First-principles data

Ca2TiSnO6 (Pmm2, #25) was studied in PBE (remark: without LO-TO splitting), where its top zone-centre optical mode equals 755 1/cm.
Within PBE, ordered Zr0.5Ti0.5H2 (C2/m, #12) ((001)-plane biaxial strain: -1%) is found to have a largest Zr–ligand distance in the first coordination shell of 2.096 Å and an εzz (z normal to the (001) plane) of 1.484 %.
MoReS2Te2 (P-6m2, #187) was studied in PBE+D3(BJ), where its volume per atom equals 20.8 Å³/atom.
copper indium telluride (C2/m, #12) was studied in PET-MAD-S 1.6 (machine-learned potential), where its bulk elastic modulus equals 55 GPa. In experiments on CuInTe2 (chalcopyrite, I-42d), the bulk modulus is 36 GPa.
Within PBEsol, TaSi2C3 (P3m1, #156) (+3% strain applied along the [0001] axis) is found to have an average lateral strain of -0.502 %.
Within PBEsol, PbSrTa2O6 (P4/mmm, #123) (+1.5% biaxial strain parallel to (110), zero out-of-plane strain) is found to have an electronic DOS in a window of about ±0.2 eV centered on the Fermi energy of 0.375 states/eV per atom, a strain energy of 7.809 meV/atom and an avg. in-plane stress (+ = tension) of 6.113 GPa.
Within LDA, Sr2ZrPbO6 (P4/mmm, #123) is found to have a formation energy of -2.85 eV per atom.
zirconium tetrachloride (P2/c, #13) (-1% strain applied along the [100] axis) was studied in LDA (remark: doubtful), where its mh* (harmonic average over directions) equals 1.748 m₀.
K2Fe2V4O13 (C2/m, #12) was studied in PBE+U, where its unit-cell edge length a equals 15.64 Å, its b equals 3.857 Å, its c-axis lattice parameter equals 9.140 Å and its β (conventional cell) equals 99.40 °.
Bi2RuFeO6 (R3, #146) (-1.6% strain applied along the [0001] axis) was studied in MACE-MPA-0 (machine-learned potential), where its volume per atom equals 12.9 Å³/atom.
Within PBEsol, Ba2SnTiO6 (Fm-3m) (-1% uniaxial strain along [110]) is found to have a strain energy of 1.185 meV/atom and a tension-positive uniaxial stress of -2.664 GPa.
Within rSCAN, ordered Ga0.5Al1.5BAs3 (Cm, #8) is found to have a mh* (harmonic average over directions) of 0.235 m₀.
Within GFN1-xTB (tight binding), ordered PbS0.25Se0.75 (Pmm2, #25) (space group Pmm2 prior to optimization) is found to have a lowest zone-center optical phonon frequency (negative if imaginary) of 11.92 1/cm.
face-centered cubic Pm was studied in LDA, where its elastic tensor component C44 equals 27.18 GPa, its Poisson's ratio (Voigt–Reuss–Hill average) equals 0.291, its longitudinal acoustic velocity (polycrystalline average) equals 2.914 km s⁻¹, its polycrystalline shear wave velocity equals 1.583 km s⁻¹ and its Debye temperature from elastic constants equals 167.9 K.
Pd2PtCo3O6 (C2/m, #12) was studied in LDA, where its electronic DOS in a window of about ±0.4 eV centered on the Fermi energy equals 0.334 states/eV per atom.
CuGaSiO4 (Cc, #9) (+3% biaxial strain parallel to (001), zero out-of-plane strain) was studied in PBE, where its lowest zone-center optical phonon frequency (negative if imaginary) equals 89.37 1/cm.
A sheet of VS2 (+0.75% uniaxial strain in its plane, at right angles to a shortest lattice vector) was studied in revPBE, where its electronic DOS in a window of about ±0.2 eV centered on the Fermi energy equals 0.835 states/eV per atom, its strain energy equals 0.474 meV/atom and its uniaxial stress (tension positive) equals 0.621 N/m.
ordered ZnGa1.5Al0.5O4 (R-3m, #166) (+1.5% biaxial strain parallel to (0001), zero out-of-plane strain) was studied in PBE0@PBE, where its calculated minimum vertical band gap equals 5.167 eV.
TiCrN2 (P2/m, #10) ([001]–[010] shear strain: +1.5%) was studied in PBEsol, where its net spin moment equals 0.54 Bohr magnetons per atom.
ScFe3O6 (R3, #146) was studied in CHGNet 0.3.0 (machine-learned potential) (remark: without LO-TO splitting), where its top zone-centre optical mode equals 568 1/cm.
ordered W0.5Mo0.5O3 (Cmm2, #35) (+1% strain applied along the [010] axis) was studied in PBE, where its calculated minimum vertical band gap equals 1.286 eV.
titanium (Fm-3m, #225) was studied in PBE, where its electronic DOS in a window of about ±0.2 eV centered on the Fermi energy equals 1.729 states/eV per atom, its mean Fermi velocity ⟨vF⟩ equals 3.366 10⁵ m/s, its GH equals 37.05 GPa, its polycrystalline Young's modulus (Hill) equals 99.68 GPa, its elastic tensor component C11 equals 132.1 GPa and its elastic tensor component C12 equals 95.07 GPa. Measurements on Ti (P63/mmc) find a shear modulus of 44.8 GPa (polycrystal, 298 K) and a Young's modulus of 110 GPa (annealed).
vanadium pentasulfide (Pbam, #55) (at a pressure of 10 GPa) was studied in PBEsol, where its volume per atom equals 16.2 Å³/atom.
Pd2Si (P-62m) was studied in r²SCAN, where its electronic DOS in a window of about ±0.2 eV centered on the Fermi energy equals 0.199 states/eV per atom.